tetragonal V2Fe3 in I4/mmm by DFT (r2SCAN) → field gradient Vzz (V) 0.25 ×10²¹ V/m², field gradient's asymmetry (V) 0.00, quadrupole coupling size (V) 0.309 MHz, highest NQR line (V) 0.066 MHz
rhombohedral CaMg3Bi3 in R-3 by hybrid DFT (HSE06) → calculated band gap with spin-orbit coupling 0.00 eV
hexagonal PtZn2In in P63/mmc by DFT (r2SCAN) → states at Fermi level with spin-orbit coupling 0.23 per eV per atom
Ca2AgSbO6 in P21/m by r²SCAN shifted to the HSE06 gap → calculated onset above band gap 0.03 eV, onset of direct absorption at 10 per μm 2.04 eV, efficiency of an ideal solar cell 0.5 μm thick by direct absorption 26.6 %
monoclinic Rb3UF7 in Cm by r²SCAN+U → electrons per atom (filled shells, Rb 4p) 6.0, band centre from the valence band top (filled shells, Rb 4p) -10.26 eV, electrons per atom (filled shells, U 6d) 1.2, band centre from the valence band top (filled shells, U 6d) -5.33 eV, electrons per atom (filled shells, U 5f) 2.6, band centre from the valence band top (filled shells, U 5f) -1.12 eV
Ru3CuAl4 in Pmmm by DFT (r2SCAN) → mean Bader basin volume (Ru) 22.9 Å³, mean Bader basin volume (Cu) 15.3 Å³, mean Bader basin volume (Al) 5.3 Å³
La2Th5O13 in R3m by DFT (r2SCAN) → mean Bader charge (La) 2.08 e, mean Bader charge (Th) 2.77 e, mean Bader charge (O) -1.39 e
hexagonal HfTiSbAs in P63mc by DFT (r2SCAN) → mean Bader basin volume (Hf) 14.8 Å³, mean Bader basin volume (Ti) 11.1 Å³, mean Bader basin volume (Sb) 30.6 Å³, mean Bader basin volume (As) 25.1 Å³
monoclinic K3Y2UTe6 in C2/m by r²SCAN+rVV10 → magnetic moment 0.25 μB/atom
orthorhombic Ta5MnRu6 in Immm by DFT (r2SCAN) → magnetisation 0.37 T, spin polarisation at Fermi level 59 %
ScFe2B2C in I4/mmm by DFT (r2SCAN) → reflectance (450 nm) 49 %, reflectance (550 nm) 57 %, reflectance (633 nm) 57 %, reflectance (650 nm) 57 %
TiV2PtN in P4/mmm by DFT (r2SCAN) → bulk modulus 218 GPa
monoclinic MgCo3(P2O7)2 in P21/c by r²SCAN+U → magnetic moment 0.00 μB/atom
pyrochlore Hg2Ni2OF6 by r²SCAN+U → elastic constant (C11) 166 GPa, elastic constant (C12) 94.0 GPa, elastic constant (C44) 32.1 GPa
Cs2PaI5Br in I4mm by r²SCAN+rVV10 → calculated band gap 1.17 eV
monoclinic CuHf2F11 in C2/c by DFT (r2SCAN) → formation energy -3.31 eV/atom
LiCaMoF6 in P42nm by r²SCAN+U shifted to the HSE06 gap → onset of direct absorption at 1 per μm 7.48 eV, calculated onset above band gap 3.04 eV, onset of direct absorption at 10 per μm 8.47 eV, direct absorption at 589 nm 0.00 per μm, efficiency of an ideal solar cell 0.5 μm thick by direct absorption 0.0 %
triclinic MnFe4Ga in P-1 by DFT (r2SCAN) → elastic constant (C45) -12.8 GPa, elastic constant (C46) 4.1 GPa, elastic constant (C56) 13.0 GPa
orthorhombic ScPtB4 in Pbam by DFT (r2SCAN) → resistivity times mean free path along worst axis 22.5 ×10⁻¹⁶ Ω m²
rhombohedral MgZr3Ni8 in R3m by DFT (r2SCAN) → reflectance (450 nm) 57 %, reflectance (550 nm) 61 %, reflectance (633 nm) 64 %, reflectance (650 nm) 64 %
trigonal CsNp(AsO4)2 in P-3 by r²SCAN+U → energy above hull 6 meV/atom, density 4.72 g/cm³
monoclinic Sr2HgO2At2 in C2/m by r²SCAN+rVV10 → mean Bader basin volume (Sr) 19.2 Å³, mean Bader basin volume (Hg) 23.6 Å³, mean Bader basin volume (O) 15.9 Å³, mean Bader basin volume (At) 47.6 Å³
monoclinic BaGeRuO5 in C2/c by hybrid DFT (HSE06) → calculated least direct gap 2.06 eV
monoclinic BeP2 in C2/c by hybrid DFT (HSE06) → calculated band gap 1.55 eV
orthorhombic Zr3Mn6P5 in Pmmn by DFT (r2SCAN) → plasma frequency 2.13 eV, rms Fermi velocity 2.22 ×10⁵ m/s, resistivity times mean free path 25.6 ×10⁻¹⁶ Ω m², lowest plasma frequency 1.68 eV, highest plasma frequency 2.33 eV, resistivity times mean free path along best axis 21.0 ×10⁻¹⁶ Ω m²
tetragonal ScFe2Al4 in I4/mmm by DFT (r2SCAN) → site moments (Sc) 0.29 μB
Zr4Ru7As6 in Im-3m, 99Ru Mössbauer spectrum by DFT (r2SCAN) → mean isomer shift against Ru metal -0.46 mm/s
tetragonal Ba2CuN2 in I4/mmm by hybrid DFT (HSE06) → calculated gap of one spin 1.61 eV
SrCaOTe in P4/nmm by r²SCAN shifted to the HSE06 gap → calculated onset above band gap 0.35 eV, onset of direct absorption at 10 per μm 3.66 eV, direct absorption at 589 nm 0.00 per μm, efficiency of an ideal solar cell 0.5 μm thick by direct absorption 4.3 %
orthorhombic Bi2CuMnSe5 in Cmc21 by r²SCAN+rVV10 → magnetisation 0.22 T, spin polarisation at Fermi level 98 %
hexagonal Ca2Co3O8 in P63mc by r²SCAN+U → elastic constant (C11) 197 GPa, elastic constant (C12) 129 GPa, elastic constant (C13) 96.6 GPa, elastic constant (C33) 205 GPa, elastic constant (C44) 22.8 GPa
tetragonal Mn4Ni2GeSi in P-4m2 by DFT (r2SCAN) → resistivity times mean free path along worst axis 22.4 ×10⁻¹⁶ Ω m², spin polarisation of current 27 %